compound & symmetry & theory & remark & formation energy [eV/atom] & observed \\
\hline
Ag2HgGeO4 & Ama2 & r2SCAN & - & -0.77 & - \\
CdZn2Se2Te & P3m1 & LDA & doubtful: it includes the strain energy of another functional's geometry & -0.47 & - \\
orthorhombic GeSn$_{3}$ & #59 & HSE06 & doubtful: it includes the strain energy of another functional's geometry & 0.03 & - \\
rhombohedral LaIrH$_{6}$ & #166 & TM & - & -0.53 & - \\
NaCl-type HgSe & - & r2SCAN & - & -0.10 & HgSe (α, F-43m): formation enthalpy -57 kJ/mol (298.15 K, third-law evaluation, uncertainty 20, torsion-effusion vapour pressure) \\
trigonal AlAsSiS & #156 & PET-OMAD-S+D3(BJ) (machine-learned potential) & doubtful: it relaxed to a cell whose proportions differ from the given one's by over 8% & -0.47 & - \\
tetragonal Hf$_{5}$Pt$_{3}$ & #123 & r2SCAN & - & -0.87 & - \\
orthorhombic MgZr$_{3}$Ir$_{2}$NiIn$_{2}$ & #38 & HSE06 & - & -0.68 & - \\